Calculated properties

We ran N12 on Ba₂H₂BrCl₃ (#6) and found that its energy of formation is -1.80 eV/atom. When HfGe (#194) is calculated with RPA@r²SCAN, the energy of formation is -0.58 eV/atom. When LaLiZn₂Al (#44) is calculated with r²SCAN+D3(BJ), the energy of formation is -0.25 eV/atom. When ScHf3Ti2 (P-62m) is calculated with rev-vdW-DF2, the energy of formation is 0.03 eV/atom.